Simulation summary

| formula | case | functional | defect formation energy [eV] |
|---|---|---|---|
| stillwellite-type lead borophosphate | neutral point defect P_i, 24-atom simulation cell, with respect to the elemental phases | r²SCAN+rVV10 | 4.4 |